| formula | space group | system | functional | result |
|---|---|---|---|---|
| Cd6SeTe3S2 | C2 | - | DFT (PBEsol) | average distance from the Cd site to its 6 nearest neighbors 2.891 Å |
| hexagonal TiCu2 | P6/mmm, #191 | lattice fixed to that of TiAg2 | DFT (PBEsol) | lowest optical-branch frequency at the BZ center (negative for an imaginary mode) 79.02 cm^-1 |